Simulation summary

rhombohedral AuCsF6 (R-3); DFT-r2SCAN; V/N: 17.8 Å³/atom
rhombohedral B4AsSb3 (R3m); DFT-PBEsol; calculated electronic band gap: 0.61 eV
tetragonal La2CuSiAl6 (P4mm); PET-OMat-S (machine-learned potential) (remark: without LO-TO splitting); maximum zone-center phonon frequency (no LO-TO splitting): 365 1/cm
cubic PbMgF6 (Fm-3m); DD-RSH-CAM; calculated electronic band gap: 9.74 eV
cubic Ru3W (Pm-3m); DFT (LDA) (remark: doubtful: it includes the strain energy of another functional's geometry); ΔHf: -0.01 eV/atom
Li2TaNb5O16 (P1); DFT-r2SCAN; lattice parameter a: 5.028 angstrom; lattice parameter b: 7.457 angstrom; lattice parameter c: 7.509 angstrom; mass per unit volume: 5.511 g/cm3; mean nearest-neighbour (NN) spacing: 1.900 angstrom
tetragonal ordered Ga0.5Al0.5N (P-4m2), +0.8% (001) biaxial strain; mBJ; calculated electronic band gap: 3.81 eV
Cr3WSb8 (P422), -2.4% biaxial strain in the (110) plane; r2SCAN+rVV10; V/N: 20.8 Å³/atom
orthorhombic Ga3NAs2 (Imm2); DFT-PBEsol; lattice parameter a: 3.727 angstrom; lattice parameter b: 11.25 angstrom; lattice parameter c: 5.214 angstrom; mass per unit volume: 5.667 g/cm3; mean nearest-neighbour (NN) spacing: 2.130 angstrom; mean separation ⟨d⟩ between arsenic and its 4 closest neighbors: 2.425 angstrom
ZrNbAl4 (F-43m), +0.5% biaxial strain in the (001) plane; PBEsol+DMFT; largest persistent d-electron local moment in the paramagnet: 0.077 Bohr magnetons; instantaneous d-shell moment (maximum over sites): 1.748 Bohr magnetons; mass enhancement factor: 1.044
orthorhombic SiTeS (I212121); DFT-r2SCAN; mean separation ⟨d⟩ between tellurium and its 2 closest neighbors: 2.507 angstrom
hexagonal WVGe (P-62m); DFT-r2SCAN (remark: doubtful); electron-phonon resistivity at 300 K: 192.6 μΩ·cm